DFT results

## bare p(2×2) buckled-dimer (100) surface of silicon modified by adding 10.2 hydrogen atoms per square nanometer, recoil ejection of SiH2 from the surface, kick along the outward normal to the group SiH2 as a whole, which has 2 Si-Si bonds to the surface and whose Si lies 1.27 Å below the highest atom, 1.18 nm² cell at 0 K
r²SCAN results
remark: on a coarse k-mesh that may miss the band edges
calculated band gap of the slab (before the kick): 1.80 eV